Computed values

[DFT-r2SCAN] HfO8S2 in Pnma: b-axis hole effective mass = 4.3 m₀, hole effective mass along the a axis = 12 m₀, c-axis hole mass mh,c = 18 m₀
[r2SCAN+rVV10] C14H13BClF2N3O in P-1: hole effective mass at 5° from the c axis = 1.4 m₀, hole eff. mass (3° from bc-plane normal) = 4.9 m₀, hole mass 6° off the (010) normal = 13 m₀